First-principles data

formula, system, functional, summed spin population Σρ(B) [electrons], summed spin population Σρ(Be) [electrons], summed spin population Σρ(N) [electrons]
h-BN, "Be replacing B neighboring Be replacing B, charge state +1, total spin S = 3/2, near-C1 symmetry, experimental lattice constants", DD-PBE0 on HSE06 geometries, -0.11, 0.01, 3.10